Calculated properties

Calculations on tetragonal ordered Sn0.25Ge0.5Si0.25S2 [P-4] with r²SCAN yield a computed bandgap of 2.88 eV.

Calculations on tetragonal intermetallic Sc2MoZn [P4/mmm] with optB86b-vdW yield a computed bandgap of 0.00 eV.

In the lab, unstrained ZnSnO3 (R3c) shows a band gap of 3.4 eV. With HSE, we obtain for LiNbO3-type ZnSnO3 [R3c] (+3% [1-100] uniaxial strain) a computed bandgap of 2.99 eV.

Calculations on tetragonal Ta2NbGe2 (tantalum niobium germanide) [P4/mbm] with HSE yield a computed bandgap of 0.00 eV.